Calculated properties

We ran HSE06 on r²SCAN geometries on an O atom (bonded to 1 In and 2 Ga; 3.85 Å from the defect) at interstitial H (charge +1; as a hydroxyl; nearest metals In at 2.5 Å, In at 2.7 Å, Ga at 2.7 Å, Ga at 2.9 Å and In at 3.1 Å) in InGaZnO4 (amorphous) (remark: such values missed their lab check; a learned potential made the glass) and found that its ¹⁷O quadrupole coupling C_Q (eQV_zz/h) is 5.01 MHz.